Calculated properties

- Ca3NiSi3 (C2/m): DFT-r2SCAN interband ε2 (0.5 eV) 21, interband ε2 (0.75 eV) 15, interband ε2 (1 eV) 13, interband ε2 (1.25 eV) 15, interband ε2 (1.5 eV) 9.9, interband ε2 (2 eV) 14